Formula	Functional	Result
CCCCHO* → CCCCO* + H* on Ru(10-11)	rev-vdW-DF2	transition-state C–H bond length for the bond being broken 1.46 Å; rigid-slab imaginary frequency at the first-order saddle point, given as a positive number 498 cm-1; net atomic Bader charges summed over the adsorbate in the transition state -1.12 e; ZPE correction to the forward barrier -0.16 eV
the reaction CH3CHCHC(CH3)O* → CH3CCHC(CH3)O* + H* on Mo(110)	rev-vdW-DF2	transition-state C–H bond length for the bond being broken 1.46 Å; rigid-slab imaginary frequency at the first-order saddle point, given as a positive number 811 cm-1; net atomic Bader charges summed over the adsorbate in the transition state -1.61 e; ZPE correction to the forward barrier -0.10 eV
CH2CHC + O → CHCHC + OH reaction with all species adsorbed on Ir(211)	rev-vdW-DF2	transition-state C–H bond length for the bond being broken 1.48 Å; H-O bond length in the transition state (forming bond) 1.37 Å; rigid-slab imaginary frequency at the first-order saddle point, given as a positive number 1625 cm-1; net atomic Bader charges summed over the adsorbate in the transition state -1.04 e; ZPE correction to the forward barrier -0.17 eV